Crystal & Symmetry & System & Method & Remark & DOS within ~0.2 eV of EF [states/eV per atom] \\
\hline
B1 zirconium(IV) carbide & - & - & RPBE+SOC & - & 0.146 \\
ordered RuGe0.5Si0.5 & P4/mmm, #123 & - & LDA (VWN) & doubtful & 0.152 \\
Rh2LaB2C & I4/mmm, #139 & in the LaNi2B2C lattice & WC & - & 0.345 \\
TaZr2NbN4 & P-6m2 & - & GGA-PBE & - & 0.374 \\